Computed values

When a neutral vacancy on the Ti sublattice (V_{Ti}) in Rh6Ti2B [No. 225] (simulation box of 36 atoms) is calculated with HSE06 hybrid DFT, the density of states within about 0.4 eV of the Fermi level is 0.472 states/eV per atom. When Rh7Cr [No. 225] is calculated with GGA-PBEsol, the density of states within about 0.4 eV of the Fermi level is 1.147 states/eV per atom, the spin polarisation near the Fermi level is 15.33 % and the largest spin moment on one atom is 2.175 μB. When Ti substituting for Zr in ZrIrPdAl [F-43m] (1 in 8) is calculated with GGA-PBEsol, the density of states within about 0.4 eV of the Fermi level is 0.581 states/eV per atom. When Ni17CuAl27 [No. 160] is calculated with HISS, the density of states within about 0.4 eV of the Fermi level is 0.195 states/eV per atom. When a neutral vacancy on the Ta sublattice (V_{Ta}) in Nb6TaTi [No. 38] (simulation box of 32 atoms) is calculated with HSE06 hybrid DFT, the density of states within about 0.4 eV of the Fermi level is 1.039 states/eV per atom. When HgSb2 [No. 164] is calculated with r2SCAN+rVV10, the density of states within about 0.4 eV of the Fermi level is 0.319 states/eV per atom. We ran r2SCAN meta-GGA on N substituting for C (N_{C}) (site 2 of 2) in Lu4B3C4 [No. 10] (site fraction 1/16) and found that its density of states within about 0.4 eV of the Fermi level is 0.188 states/eV per atom. When the neutral H interstitial (H_{i}) in NbTaY2Si2 [No. 115] (simulation box of 24 atoms) is calculated with HSE06 hybrid DFT, the density of states within about 0.4 eV of the Fermi level is 0.548 states/eV per atom. When Ba2Au3CuAs4 [C222] is calculated with r2SCAN-L, the density of states within about 0.4 eV of the Fermi level is 0.360 states/eV per atom. When IrCuZn6 [Pmm2] is calculated with GGA-PBEsol, the density of states within about 0.4 eV of the Fermi level is 0.294 states/eV per atom. When Au7Pd [No. 225] is calculated with r2SCAN meta-GGA, the density of states within about 0.4 eV of the Fermi level is 0.264 states/eV per atom. We ran r2SCAN meta-GGA on a neutral Pd-on-Sc antisite in Sc3Rh2PdGa3 [P31m] (27-atom cell) and found that its density of states within about 0.4 eV of the Fermi level is 0.554 states/eV per atom.